- GaAl11 [Amm2]: RPBE E_f 0.01 eV/atom
- nickel digermanide [Cmce]: GGA-PBEsol E_f -0.24 eV/atom
- Li2TaAsO6 [P4/m]: GGA-PBE (remark: without LO-TO splitting) highest-frequency Γ mode without LO–TO splitting 852 cm^-1
- SrCu2Sb2 [P4/nmm], ε_biax = -0.5% in the (001) plane: rev-vdW-DF2 atomic volume 23.2 Å³/atom
- Si5Ge2Sn3 [Cm], ε_biax = +1% in the (001) plane: GGA-PBEsol unit-cell edge length a 21.62 angstrom, unit cell dimension b 4.119 angstrom, lattice constant c 5.712 angstrom, volumetric mass density 4.348 g/cm^3, average distance from each atom to its closest neighbor 2.458 angstrom, d_min(Sn–first shell) 2.567 angstrom
- Li5PS4Cl2 [Amm2], ε_biax = +1% in the (001) plane: GGA-PBE electron band mass 1.29 m_0
- PtNiGeSi [Pmn21], uniaxial strain ε = -0.8% along [001]: GGA-PBEsol longest Ge bond length in the first coordination shell 2.828 angstrom, mean ε_trans 0.269 %
- TiNbN2 [P4/mmm], uniaxial ε_[001] = +1%, ε_⊥ = 0: LDA electronic density of states near the Fermi level (within about 0.2 eV) 0.430 states/eV per atom, Fermi velocity averaged over the Fermi surface 8.411 10⁵ m/s, strain-induced change in total energy 2.035 meV per atom, uniaxial stress σ (positive in tension) 7.210 GPa